A surface Zr atom (bonded to 6 O, and to N of the adsorbate; 0.9 Å below the adsorbate-free surface's top heavy atom; one of 2 alike) beside intact adsorbed Sn(NMe2)4 on bare monoclinic ZrO2(-111) (coverage 0.75 per nm²) was studied in PBEsol ΔSCF on r2SCAN+rVV10 geometries (remark: its lab check passed, but had no case like this; its calibration, in a metal, may not carry over; less sure, as electrons probably drifted into a level that the hole pulls down; less sure for a transition metal in a compound), where its Zr 3d5/2 BE (vs. E_vac of the adsorbate-free surface, one-point calibration to experiment) equals 186.13 eV.